First-principles data

r2SCAN predicts that B2IrRh (P-6m2, #187) has a bulk modulus B of 310 GPa.
r2SCAN predicts that B2Cs2HfO9W (P212121, #19) has a bulk modulus B of 29 GPa.
r2SCAN, with independent particles predicts that Cu3Au-type HfPt3 has a thin-film extinction coefficient (k) at λ = 365 nm of 3.66 and a film n at 365 nm of 3.32.
r2SCAN predicts that the (211) surface of Y2NiRh (Fm-3m) (no spin) has a surface energy per unit area of 1.28 J/m².
the bands' velocities (r2SCAN, with PBEsol's spin-orbit correction) predicts that Al4C7Hf4 (P-3m1, #164) (spin-orbit: if heavy) has a ħω_p (r2SCAN, incl. any SOC correction) of 2.62 eV.
BEEF-vdW gives Ag2AsGaHg2Se6 (Cm, #8) a net magnetic moment μ of 0.00 Bohr magnetons per atom.
r2SCAN gives BaGaO5ScSr (Cc, #9) an enthalpy of formation of -3.05 eV/atom.
PBEsol gives B4Mo3 (Immm, #71) a bulk modulus B of 327 GPa.
G0W0@r2SCAN gives AgTe4 (R-3m, #166) a G0W0 quasiparticle lifetime of electrons 2 eV above the Fermi level of 5.7 fs, a G0W0 electron inelastic scattering length at 2 eV of 3.4 nm, a G0W0 electron inelastic scattering length at 5 eV of 2.0 nm, a G0W0 quasiparticle lifetime of holes 2 eV below the Fermi level of 5.7 fs and a hole λ_inel (2 eV, G₀W₀) of 5.1 nm.
r2SCAN+rVV10 predicts that ClFO2Sb2 (Pc, #7) has a calculated band gap of 3.46 eV.
strained cells' levels (r2SCAN, without spin-orbit coupling) gives Cd2Se3S (Pc) a valence-band deformation potential of 2.3 eV.
an independent-particle absorption spectrum (r2SCAN, shifted to HSE06's gap) predicts that CrNb2O6 (P42/mnm, #136) has an independent-particle birefringence Δn in the long-wavelength limit of 0.427, a spread of the absorption onset energy E_onset between polarisations of 0.09 eV, a static refractive index in the independent-particle approximation of 2.74, a high-frequency dielectric constant ε_∞ in the independent-particle approximation of 7.52, a photovoltaic efficiency limit for an absorber thickness of 50 nm of 9.7 % and a calculated energy of the absorption threshold above the fundamental gap of 0.35 eV.